Computed values

Formula	Space group	Case	Theory	Result
2H-SiC	P6$_{3}$mc, hexagonal	started as wurtzite	DFT-PBEsol	energy per atom referenced to the R3m structure 3.21 meV per atom
trigonal Cd$_{6}$S$_{3}$SeTe$_{2}$	P3m1, trigonal	-	DFT-PBE	cell volume per atom 30.0 Å³ per atom